Simulation summary

wurtzite indium(III) nitride (space group P63mc) | TASK | calculated band gap 0.61 eV [experimental value: band gap = 0.7 eV (300 K, direct)]
triclinic FrRb11O11C12N12S (space group P1) | r²SCANh | calculated band gap 5.57 eV
monoclinic aluminum triiodide (space group P21/c) | HSE06 hybrid DFT | calculated band gap 3.99 eV
hexagonal In2Ni3La (space group P6/mmm) | r2SCAN meta-GGA | calculated band gap 0.00 eV
Sr2Bi3FeO12 (space group P-31m) | HSE06 hybrid DFT | calculated band gap 2.79 eV
MgMoN2 (space group P-6m2) | HSE06 hybrid DFT | calculated band gap 0.75 eV
tetragonal thallium(I) pertechnetate | r²SCAN+rVV10 | calculated band gap 2.21 eV
tetragonal ZrHf24Si7O64 (space group P-42m) | HSE06 hybrid DFT | calculated band gap 6.27 eV
monoclinic Hg3B2F12 (space group C2/c) | HSE06+D3 | calculated band gap 3.68 eV
triclinic NbNiF8 (space group P-1) | HSE06 hybrid DFT | calculated band gap 1.96 eV
ZnSn2Se5 (space group P-1) | r²SCAN+rVV10 | calculated band gap 0.51 eV
orthorhombic AgLa4NaO8 (space group Pmna) | HSE06 hybrid DFT | calculated band gap 2.68 eV
ZnVO3F (space group Pmn21) | HSE06 hybrid DFT | calculated band gap 2.84 eV
rhombohedral Cu9Sr9KP9 (space group R3m) | HSE06 hybrid DFT | calculated band gap 0.00 eV
rhombohedral In2TeSe2 (space group R-3m) | HSE06+D3 | calculated band gap 0.00 eV
rhombohedral Mg3Cu6As4S12 (space group R3) | HSE06 hybrid DFT | calculated band gap 2.00 eV
trigonal Ir5Si4 (space group P-3m1) | r2SCAN meta-GGA | calculated band gap 0.00 eV
monoclinic InBiLi4O6 (space group P2/c) | an optimally tuned hybrid with spin-orbit coupling | calculated band gap 2.88 eV
tetragonal Ag2BaSe2 (space group I4/mmm) | HSE06 hybrid DFT | calculated band gap 1.65 eV
Ga5Al3GeO14 (space group Cm) | DD-r²SCANH with spin-orbit coupling | calculated band gap 6.37 eV
Ti3Os5Ge2 (space group I4/m) | r2SCAN meta-GGA | calculated band gap 0.18 eV
triclinic W8SnMg23O48 (space group P1) | r²SCANh | calculated band gap 2.02 eV
Na2MoO4 (space group Fddd) | an optimally tuned hybrid with spin-orbit coupling | calculated band gap 7.21 eV [experimental value: Na2MoO4 (Fd-3m): optical gap = 4.57 eV (absorption edge from [F(R)hv]^2 plot, UV-Vis diffuse reflectance)]
triclinic Al2InMgAsSe4 (space group P1) | HSE06 hybrid DFT | calculated band gap 2.79 eV